We ran BEEF-vdW on CdZn<sub>4</sub>Mg<sub>6</sub>Si (Cmmm, No. 65) (remark: doubtful) and found that its electronic DOS in a window of about ±0.4 eV centered on the Fermi energy is 0.322 states/eV per atom. When ScGe<sub>2</sub>SbTe<sub>5</sub> (P3m1, No. 156) (at 2 GPa) is calculated with rev-vdW-DF2, the calculated smallest direct gap is 0.295 eV. When CoAlMoTi<sub>3</sub> (Amm2, No. 38) is calculated with PBEsol, the formation enthalpy is -0.31 eV per atom. When AuTa<sub>4</sub> (Fmmm, No. 69) (+0.8% biaxial strain in the (001) plane) is calculated with MACE-MPA-0 (machine-learned potential), the average volume per atom is 18.3 A^3/atom. We ran PBEsol on NiAgSn2 (P21/m) and found that its average volume per atom is 18.6 A^3/atom. We ran r2SCAN on Cu<sub>5</sub>Au (Pmmn, No. 59) (+1.5% uniaxial strain along [001]) and found that its average volume per atom is 12.6 A^3/atom. When W<sub>5</sub>Ti<sub>4</sub> (I4/mmm, No. 139) (+1.2% uniaxial strain along [100]) is calculated with HSE06, the calculated energy band gap is 0.00 eV. When CoTi<sub>3</sub>Hf<sub>3</sub>Sb<sub>2</sub> (P-62m, No. 189) is calculated with r2SCAN, the D<sub>calc</sub> is 9.540 g/cm³, the mean nearest-neighbour (NN) spacing is 2.722 Å, the length of lattice vector a is 7.579 Å, the unit-cell parameter c is 3.435 Å and the avg. NN distance at the Ti site (13 neighbors) is 3.111 Å. We ran PBEsol on AcKCl<sub>4</sub> (Fd-3m, No. 227) and found that its average volume per atom is 30.3 A^3/atom. We ran HISS on AgSb2Br12 (P-1) (+2.4% biaxial strain in the (001) plane, other dimensions held) and found that its calculated energy band gap is 0.00 eV. We ran SevenNet-0 (machine-learned potential) on Zr<sub>3</sub>SrBa<sub>2</sub>O<sub>9</sub> (Pmm2, No. 25) and found that its formation enthalpy is -3.25 eV per atom. When Co<sub>3</sub>Fe<sub>7</sub> (P3m1, No. 156) is calculated with PBEsol (remark: doubtful: it relaxed to a cell whose proportions differ from the given one's by over 8%), the average volume per atom is 10.0 A^3/atom. When WNb<sub>2</sub>TaC<sub>4</sub> (R3m, No. 160) is calculated with LDA, the average volume per atom is 10.8 A^3/atom. When Pt<sub>2</sub>ZrLaGe<sub>2</sub> (P-3m1, No. 164) is calculated with r2SCAN, the formation enthalpy is -1.12 eV per atom. We ran PBEsol+DMFT on CoNi2Ga (P4/mmm) and found that its max. long-lived d moment (PM state) is 1.164 μB, its largest instantaneous d-shell magnetic moment is 1.666 μB and its effective mass enhancement is 3.043. When Rh<sub>2</sub>TaB<sub>4</sub> (Immm, No. 71) is calculated with AM05, the average volume per atom is 9.3 A^3/atom.